Calculated properties

| Crystal | Case | Theory | Remark | Result |
|---|---|---|---|---|
| thermal ALD of MoSi2 on Mo/Si-terminated tetragonal MoSi2(110) from MoO2Cl2, then SiH3N(CH3)2 | doses: 10 Pa for 2 s then 100 Pa for 10 s, with 5 s purges | a mean-field microkinetic model on RPBE//rev-vdW-DF2 (worse than guessing on published processes) | this model missed its lab check; some by-products' volatility is assumed; no growth of MoSi2, with solid SiO2 favoured; that may be false, as this functional puts deposition too far uphill | net Mo growth per cycle (100 °C) 0.00 atoms/nm²; net Si growth per cycle (100 °C) 0.00 atoms/nm²; net Mo growth per cycle (300 °C) 0.00 atoms/nm²; net Si growth per cycle (300 °C) 0.00 atoms/nm²; net Mo growth per cycle (400 °C) 0.021 atoms/nm²; net Si growth per cycle (400 °C) 0.042 atoms/nm² |
| thermal atomic layer deposition of molybdenum from Mo(N(CH₃)₂)4 and H₂O on the Mo(111) surface | doses: 10 Pa for 2 s then 100 Pa for 10 s, with 5 s purges | a mean-field microkinetic model on r²SCAN+rVV10//rev-vdW-DF2 (worse than guessing on published processes) | this model missed its lab check; the model has no sink for the precursor's carbon, so any that stays limits growth; saturation is unsure, as dense layers rebuild the surface; self-limited growth | net Mo growth per cycle (400 °C) 2.1 atoms/nm² |